Compound; Space group; System; Functional; Remark; Equilibrium activation energy Q for diffusion via Ti vacancies in the Ti-rich limit, measured from its lowest-energy site [eV]; N-rich equilibrium activation enthalpy of diffusion via V_Ti, with its most stable site as the zero of energy [eV]
dititanium nitride; P42/mnm, No. 136; gold impurity atoms dissolved, rich conditions defined by equilibrium with the elemental solids or by vacancy formation energies falling to zero, other intermetallic or compound phases disregarded; DFT (r2SCAN); "this method missed its lab check; this route is in doubt"; 4.94; 2.48